First-principles data

Formula; Symmetry; Method; Result
Al3FeYb2; R-3m; DFT-r2SCAN; "minimum iron–aluminum bond distance d_min 2.68 Å; minimum ytterbium–aluminum bond distance d_min 3.14 Å"
K3Pm2Se6Y; C2/m; r²SCAN+rVV10; V/N 29.5 Å³ per atom
CsFeNaO3; Cmcm; r²SCAN+U; net magnetic moment μ 0.00 μB/atom
Ag2GaZn4; C2/m; DFT-r2SCAN; "CIELAB lightness L* 87; CIE a* 1; b* -1; chroma (C*_ab) 1"
Ag2Br6LiTl; R3; r²SCAN+rVV10; "Bader partial charge averaged over Li sites 0.91 e; Bader partial charge averaged over Tl sites 1.14 e; Bader partial charge averaged over Ag sites 0.54 e; Bader partial charge averaged over Br sites -0.52 e"
Mg2ZrZn6; P6/mmm; DFT-r2SCAN; "shear modulus 39.0 GPa; Young modulus 100 GPa; ν 0.29; ρ 5.90 g/cc; B 77.9 GPa; elastic anisotropy (universal index) 0.46"
Cu2HfS3; C2/m; DFT-r2SCAN; "hafnium electric field gradient (V_zz) -11.3 ×10²¹ V/m²; hafnium electric field gradient (EFG) asymmetry parameter 0.60; size of the Hf NMR quadrupolar coupling C_Q 918 MHz; highest NQR transition frequency for Hf 189 MHz"
AgCsS; Cmcm; r²SCAN+rVV10; "electron effective mass along the b axis 0.28 m_0; electron effective mass along c 0.36 m_0; m_e* along a 0.99 m_0"